Computed values

rutile VO₂ (110) surface (P4₂/mnm, #136), 9.6 Å thick film
functional: HSE12s
calculated band gap: 0.00 eV
lab value: bulk VO2 (phase not stated): band gap 0.6 eV (approximate value)

Sn₃P₄ (112̄0) surface (R3̄m, #166), 6.1 Å thick film
functional: HSE06
calculated band gap: 0.00 eV

Ir2Rh3 (P21/m), (010) surface, 5.7 Å film
functional: r2SCAN+SOC
calculated band gap: 0.00 eV

CuGeP2 (I-42d)
functional: r²SCAN
calculated band gap: 0.00 eV

Mg₂ZnSSe₂ (100) surface (Cmc2₁, #36), 18.5 Å thick film
functional: HSE06
calculated band gap: 3.58 eV

Ba6PtS5 (C2/m), (010) surface, 6.7 Å film
functional: HSE06
calculated band gap: 1.69 eV

SrPtZn, thin film exposing the (101̄0) face, approximately 12 Å thick, indexed in the ordered unit cell, with La on the outermost Sr sites
functional: HSE06
calculated band gap: 0.00 eV

AuHgS (C2/m, #12)
functional: evGW0@r2SCAN
calculated band gap: 1.40 eV